Formula & Symmetry & Method & Result \\
\hline
Cs₂Na₂MgCd₃Sb₄ & Cm, no. 8 & SevenNet-0 (machine-learned potential) & shear modulus (Hill average) 8.12 GPa; Young's modulus (Hill average) 20.94 GPa; highest zone-centre vibration of the computed cell 216.6 cm⁻¹; energy of mixing from CsNaCd2Sb2 and CsNaMg2Sb2 in the P-3m1 structure -6.461 meV/atom; Poisson's ratio (Hill average) 0.290; longitudinal speed of sound in a polycrystal 2.448 km/s \\
KMgAgSe₂ & P2/c, no. 13 & PET-OMat-S (machine-learned potential) & shear modulus (Hill average) 4.98 GPa; Young's modulus (Hill average) 13.51 GPa; highest zone-centre vibration of the computed cell 314.0 cm⁻¹; Poisson's ratio (Hill average) 0.355; longitudinal speed of sound in a polycrystal 2.430 km/s; transverse speed of sound in a polycrystal 1.151 km/s \\